Simulation summary

Task: estimate the optB88-vdW on rev-vdW-DF2 geometries result for an ordered monolayer of the thiol C10H5F17S (R-SH → RS* + ½ H2, R = 1H,1H,2H,2H-perfluorodecyl) on clean Pt(111) (areal density 3.75 nm⁻², 1-molecule supercell) (remark: not checked against measurements).
Answer: per-molecule reaction energy ΔEr (from the uncoated surface and gaseous reactant, ΔEr < 0 favorable) -2.50 eV

Q: What does r²SCAN on HSE06 geometries give for the (Li_i + Li_Ga) complex in wurtzite GaN (charge 0, spin 1/2, about Cs symmetry, nucleus: N with 3 Ga at 1.94 to 1.97 Å and 1 Li at 1.96 Å, with the most spin) (remark: in a test radical the isotropic part was over 25% off the all-electron value)?
A: The a_iso(¹⁴N) is 41.7 MHz and the ¹⁴N anisotropic hyperfine constant b (A∥ = a + 2b) is 30.2 MHz.

Q: What does binary-encounter-Bethe (BEB) theory on G0W0 levels//ωB97X-D3(BJ) give for gaseous In(Me-amd) (name: (N,N'-dimethylacetamidinato)indium) (remark: not checked against measurements)?
A: The electron-impact TICS at 50 eV is 19.9 Å², the electron-impact TICS at 70 eV is 20.9 Å², the electron-impact TICS at 100 eV is 20.4 Å², the electron-impact TICS at 200 eV is 16.3 Å², the electron-impact TICS at 500 eV is 9.73 Å² and the electron-impact TICS at 1000 eV is 5.95 Å².

Q: What does r²SCAN+rVV10 give for a gain peak (mostly the symmetric C-H stretch of CH3 bonded to C) in the infrared difference spectrum (after less before, reacting groups only, field normal to the surface, 20 cm-1 line width) of the step EtSH → SEt* + H* (EtSH dissociates at a bond to H) on bare Co(0001) (0.8 nm² cell) (remark: such values missed their lab check in r2SCAN+rVV10; the product may have lower forms)?
A: The band position (harmonic approximation) is 2999 cm^-1.

Q: What does r²SCAN give for interstitial oxygen near the interfaces of a HfO2/SiO2 bilayer dielectric on Si(001) (d = 0.8 Å into Si from interface 1, upper SiO2/Si(001) face, 2-fold Si coordination for q = 0, 2-fold for q = -2) (remark: one site in one model; the defect moves or rebonds away from this site; not converged with the cell's size; its depth differs with its charge; the same calculation in HSE06 missed its lab check)?
A: The Hubbard U of the defect level, U_eff, with q = -1 as the middle charge state is -8.71 eV.

Q: What does r²SCAN on HSE06 geometries give for a pair made of a native carbon interstitial and a vanadium-for-silicon substitution in 4H-CSi (4H polytype, charge +2, spin 1/2, on the quasi-cubic site of Si, about Cs symmetry, nucleus: Si with 4 C at 1.86 to 1.92 Å, 3.55 Å from the atom with the most spin, mean of 2 alike) (remark: the isotropic part lacks core polarization)?
A: The isotropic hyperfine constant a(²⁹Si) is -64.5 MHz and the ²⁹Si anisotropic HFCC A_aniso (A∥ = A_iso + 2A_aniso) is -6.07 MHz.

Q: What does r²SCAN give for an O atom (bonded to 3 In and 1 Zn at 1.92 to 2.44 Å) in a-In–Ga–Zn–O with cation ratio In:Ga:Zn = 3:2:1 (pristine, quenched model 4) (remark: such values missed their lab check; a learned potential made the glass)?
A: The ¹⁷O QCC (C_Q) is -2.60 MHz and the EFG asymmetry parameter η is 0.61.

Q: What does HSE give for the (N_O + Cl_O) complex in α-Al2O3 (charge +1, spin 1/2, about C1 symmetry, nucleus: O with 4 Al at 1.86 to 2.00 Å, 2.64 Å from the atom with the most spin)?
A: The smallest-magnitude principal value of the ¹⁷O hyperfine tensor is -8.56 MHz, the oxygen-17 hyperfine interaction tensor eigenvalue with the middle absolute value is -8.58 MHz, the oxygen-17 hyperfine interaction tensor eigenvalue farthest from zero is -28.8 MHz and the core-polarisation term of the isotropic ¹⁷O HFCC is 5.19 MHz.